Simulation summary

Q: What does transition-state theory on rev-vdW-DF2//r²SCAN+rVV10 give for the reaction O-H* + SiHCl3 → O-SiHCl2* + HCl on amorphous SiO2 surface with an OH density of 4.1 nm⁻² (1.45 nm² cell, gas at 10 Pa) (remark: this method missed its lab check on sticking probabilities; one patch of a glass that a learned potential made; the adsorbed and transition states count from slightly different forms of the surface; the reference surface relaxed to a lower form; the slab has a lower form)?
A: The Arrhenius activation energy of the reaction from the adsorbed state at 250 °C is 0.76 eV and the decadic logarithm of the rate coefficient in s⁻¹ for reaction out of the adsorbed state at 250 °C is 3.0.